DFT results

compound  space group  method  frequency of the softest optical mode at the Brillouin-zone center [1/cm]  maximum zone-center phonon frequency with LO-TO splitting [1/cm]  1/ε∞ − 1/ε_0
KCu2TaSe4  Ama2  r²SCAN+rVV10  34  297  0.0797